DFT results

VTiSe3Te (space group Pm) was studied in rev-vdW-DF2, where its formation energy equals -0.81 eV atom⁻¹.
orthorhombic GeSiCSn (space group I2_12_12_1) was studied in GW (G0W0@r²SCAN), where its computed E_gap equals 0.86 eV.
Hf2Nb2CN (space group P3m1) was studied in MACE-MPA-0 (machine-learned potential), where its lowest zone-center optical phonon frequency (negative if imaginary) equals 56.10 cm⁻¹.
Within DFT-PBEsol, MgCdC2N4 (space group R-3m) (on the lattice of MgZnC2N4) is found to have an average nearest-neighbor distance of 1.461 Å and an average of the 6 shortest interatomic distances from the Cd site of 2.238 Å.
triclinic Cu3As2O8 (space group P-1) (-1.5% uniaxial strain along [100]) was studied in PET-OMat-S (machine-learned potential) (remark: not the ground state), where its strain-induced change in total energy equals 0.639 meV atom⁻¹ and its axial stress under uniaxial loading (tensile positive) equals -1.050 GPa.
monoclinic WNb4 (space group C2/m) was studied in DFT-PBEsol, where its mean density of states in a window of roughly ±0.2 eV centred on EF equals 1.167 states/eV per atom.
monoclinic C10H2I2O2S2 (space group P2_1/c) (at 3 GPa) was studied in r²SCAN+D3(BJ) (remark: doubtful: two programs disagree under rVV10), where its me* equals 2.23 mₑ.
Within MACE-MPA-0 (machine-learned potential), Ta2Co2AlAs (space group Fdd2) is found to have a mean atomic volume of 15.7 Å³/atom.
Zn6S5Te (space group R3) was studied in DFT-PBEsol, where its hole effective mass (harmonic mean over directions) equals 0.411 mₑ.
Within rVV10, triclinic C4H12Br6O4Ta2 (space group P-1) (at 0.5 GPa) (remark: doubtful: two programs disagree under rVV10) is found to have a me* of 7.71 mₑ.
orthorhombic Co2Pd2Cu3 (space group Imm2) (-1% uniaxial strain along [100]) was studied in DFT-HSE06, where its computed E_gap equals 0.00 eV.
orthorhombic Ga2AlN2P (space group Imm2) was studied in DFT (LDA), where its mean atomic volume equals 13.6 Å³/atom.
Within r²SCAN0, trigonal In3Ga2BN6 (space group P3m1) is found to have a computed Eg (direct) of 1.742 eV.
Within DFT-HSE06, tetragonal HfCu2Zn (space group P4/mmm) (on the lattice of TiCu2Zn) (remark: without LO-TO splitting) is found to have a highest-frequency Γ mode without LO–TO splitting of 234 cm⁻¹.
monoclinic Cu4Zr2Te5S (space group Cm) was studied in DFT-HSE06, where its computed Eg (direct) equals 0.922 eV.
hexagonal Bi2CN2O2 (space group P6_3/mmc) was studied in MACE-MPA-0 (machine-learned potential), where its elastic stiffness constant C44 equals 18.72 GPa, its ν (Hill average) equals 0.388, its polycrystalline longitudinal elastic wave velocity vl equals 4.442 km s⁻¹, its polycrystalline transverse sound velocity equals 1.903 km s⁻¹ and its ΘD (elastic) equals 254.7 K.
Within DFT-r2SCAN, rhombohedral GdAlH6 (space group R-3m) is found to have a magnetization M of 0.88 μB/atom.
zinc-blende HgSe (space group F-43m) was studied in DFT-PBEsol, where its computed E_gap equals 0.00 eV. Experimentally, it has a band gap of 0.0 eV (zero-gap material).
orthorhombic Mn2PdAu3 (space group Cmmm) was studied in PBEsol+DMFT, where its highest long-lived on-site d-electron moment in the paramagnetic (PM) phase equals 3.892 Bohr magnetons and its largest instantaneous d-shell moment m_inst equals 3.976 Bohr magnetons.
Within DFT (LDA), tetragonal Cd3Zn2Se5 (space group I-4m2) is found to have a mean atomic volume of 24.7 Å³/atom.
rhombohedral Sc3FeS6 (space group R-3) was studied in DFT-r2SCAN, where its isotropic shear modulus μ (Hill approximation) equals 31.01 GPa, its VRH-averaged elastic modulus E equals 82.39 GPa, its elastic stiffness constant C11 equals 122.9 GPa, its elastic stiffness constant C12 equals 52.96 GPa, its elastic stiffness constant C13 equals 62.79 GPa and its elastic stiffness constant C33 equals 117.5 GPa.
Within DFT-r2SCAN, Zr4TiS5 (space group C2/m) is found to have a density of 4.964 g/cm³, an average nearest-neighbor distance of 2.475 Å, an a of 11.19 Å, a lattice constant b of 5.132 Å, a cell parameter along the c axis of 7.027 Å and a ∠(a, c) of the conventional cell of 108.2 degrees.
Within DFT-PBEsol, hexagonal ZrV2 (space group P6/mmm) is found to have a formation energy of 0.35 eV atom⁻¹.
Within WC, Pt2In (space group I4/mmm) (at 15 GPa) (remark: doubtful: it includes the strain energy of another functional's geometry) is found to have an enthalpy relative to the P63/mmc phase of 47.96 meV atom⁻¹.